Compound; Space group; System; Method; Lowest q = 0 optical phonon frequency ν_opt (minus sign if imaginary) [cm^-1]
orthorhombic AlAs3Ga2; Cmc2_1, No. 36; Cmc21 order with 33% unlike pairs; MACE-MPA-0 (machine-learned potential); 54.82
KYNb2O6; I-42m; -; SevenNet-l3i5 (machine-learned potential); -144.2
monoclinic AgBiSn2; P2_1/m, No. 11; -; PET-OMat-S (machine-learned potential); 22.27
rhombohedral N2PbZr; R-3m, No. 166; -; PET-OMAD-S (machine-learned potential); 19.88
Mg2Pt4B; Cmmm; -; PBEsol; 29.85
cubic Bi2GaPb; Fm-3m, No. 225; -; AM05; 57.03
hexagonal Fe2LaSn; P6_3/mmc, No. 194; -; PBEsol; -62.84
tetragonal Ni4S4Sn; I-42m, No. 121; -; PBEsol; 51.84
monoclinic AlCl6Lu; C2, No. 5; -; PET-OMAD-S+D3(BJ) (machine-learned potential); 47.57
monoclinic N5Nb4Zr; C2/m, No. 12; -; PET-OMat-S (machine-learned potential); 90.96
BaSrCa2Zn4Si4; C2/m; -; PET-MAD-S 1.6 (machine-learned potential); 84.88
hexagonal Au3Co2Ti3; P-62m, No. 189; -; MACE-MPA-0 (machine-learned potential); 72.46
trigonal Cd3F6S2Si; P-3m1, No. 164; -; SevenNet-l3i5+D3(BJ) (machine-learned potential); -88.23
hexagonal HfPo; P6_3/mmc, No. 194; -; PBEsol; 75.67
rhombohedral C2N3SiTi4; R3m, No. 160; -; PET-OMat-S (machine-learned potential); 126.3
rhombohedral Al2C3Zr5; R-3m, No. 166; -; MACE-MPA-0 (machine-learned potential); 63.82
orthorhombic Ge2LiP3; Imm2, No. 44; -; HSE06; 93.52
tetragonal P2PdPtTm2; P-4m2, No. 115; -; PET-OMat-S (machine-learned potential); 49.10
trigonal GeSi5; P-3m1, No. 164; -2% uniaxial strain along [0001]; PBEsol; 53.22
FeCo2Ni9; P4/mmm; -; EAM (force field); 109.6
tetragonal AgGe2Hf; P4/nmm, No. 129; -; HSE03; 71.58
hexagonal CaNiSi2; P6_3/mmc, No. 194; -; PBEsol; 91.59
TiSe2; -; sheet; r2SCAN; 136.9
cubic InMn2Pt; F-43m, No. 216; -; MACE-MPA-0 (machine-learned potential); 125.2
hexagonal N2Sc3Sn; P6_3/mmc, No. 194; -; HSE06; 61.86
tetragonal As2In3P; I-4m2, No. 119; -; GFN1-xTB (tight binding); 24.30
tetragonal Al5CoPt2; I4/mmm, No. 139; -; MACE-MPA-0 (machine-learned potential); 70.44
rhombohedral BrCa4IP2; R-3m, No. 166; -; PET-MAD-S 1.6 (machine-learned potential); 49.62
tetragonal AlNi2V; P4/mmm, No. 123; +2% biaxial strain in the (001) plane; PBEsol; 169.6
orthorhombic AsGa7P3Sb3; Imm2, No. 44; -; PET-OMAD-S (machine-learned potential); -60.04
C15 CaPd2; Fd-3m, No. 227; -; r2SCAN; 66.33
monoclinic Cu2InSb; P2_1/m, No. 11; -; PET-OMat-S (machine-learned potential); 54.97